[RPBE//r2SCAN+rVV10] fluorine-terminated (0001) surface of α-quartz SiO2 (9.7 F atoms per nm²), etch step (*O)2SiF2 + FNO(g) → (*O)SiF3 + *ONO (FNO breaking the Si-O back bond), 1.44 nm² surface cell (remark: r2SCAN+rVV10 missed its lab check on barriers; a lower path may exist): reverse activation energy = 0.41 eV
[RPBE] a regular Si-Si bond near the interface of SiO2 on Si(001) (model 2), 1.9 Å into the Si from interface 1, total charge 0, reaction: Si-Si + NH3 → Si-NH2 + H-Si (remark: one path at one site in one model; an end point may not be fully relaxed; more than one step, with one saddle converged; not checked against measurements): reverse activation energy = 1.80 eV